DFT results

pristine molybdenum (110) substrate, reacted AlHMe2 (split into CH3Al (on Mo), H (on Mo) and CH3 (on Mo)), coverage 0.89 × 10¹⁴ cm⁻²
functional: r2SCAN on r2SCAN+rVV10 geometries
remark: other products may be lower
work function with the adsorbate: 4.38 eV